DFT results

When Pt7CoGe4 (Pm) is calculated with PET-OMat-S (machine-learned potential) (remark: doubtful: the cell and its end members may not have kept one structure), the energy of mixing from Co2Ge and Pt2Ge in the Pnma structure is 42.35 meV/atom.